First-principles data

Task: estimate the DFT (r2SCAN) result for tetragonal Be5Se2Te3 (I-4m2, tetragonal) (P = 12 GPa).
Answer: ΔV/V -12.90 %